DFT results

Crystal	Space group	System	Functional	Remark	Result
AlBi2FeO6	R3	-	BLYP	-	magnetic moment per atom 0.50 μ_B/atom
trigonal Te	-	-	r2SCAN+rVV10+SOC	-	minimum optical phonon frequency ω_min at the Γ point (imaginary modes negative) 86.06 cm⁻¹
HfO4Si	Cmmm	at 6 GPa	GLLB-SC	-	reciprocal of the direction-averaged inverse hole effective mass 2.006 m_0
W2Re2Se7Te	P3m1	-	PBE+D3(BJ)	-	mean atomic volume 20.3 Å^3/atom
AlAsGaP	Pmc2_1	-	DFT-PBEsol	-	CBM effective mass 0.23 m_0
In2AlGaO6	R3	-	SevenNet-0 (machine-learned potential)	without LO-TO splitting	highest-frequency Γ mode without LO–TO splitting 626 cm⁻¹
A15 Cr3Si	-	-2% (110) biaxial strain	DFT-PBEsol	-	density of states within about 0.2 eV of the Fermi energy 0.663 states/eV per atom; E_strain 15.96 meV/atom; avg. in-plane stress (+ = tension) -11.64 GPa
ordered Hf0.5Ti0.5I4	P2	-	DFT-HSE06	-	calculated lowest direct band-gap energy E_dir 1.991 eV